Computed values

Compound  Symmetry  System  Theory  Remark  Formation energy [eV]
GeSi2  I4_1/amd, no. 141  neutral hydrogen at an interstitial site (H_i), 30-atom simulation cell, Ge-rich chemical potentials  r2SCAN+rVV10  doubtful: it includes the strain energy of another functional's geometry  1.67
Ca2Pd3Zn  R-3m, no. 166  neutral zinc vacancy (V_Zn), 24-site supercell, all Δμ = 0 relative to the elemental phases  optB88-vdW  doubtful: it includes the strain energy of another functional's geometry  1.70
ZrPd6Au2  C2/m, no. 12  neutral palladium vacancy (V_Pd) (next to 3 Au and 9 Pd), 36-site supercell, all Δμ = 0 relative to the elemental phases  DFT-r2SCAN  -  1.36
TiCrIr6  P4/mmm, no. 123  neutral chromium antisite on the titanium site (Cr_Ti), 32-site supercell, all Δμ = 0 relative to the elemental phases  PET-OMat-S (machine-learned potential)  -  2.14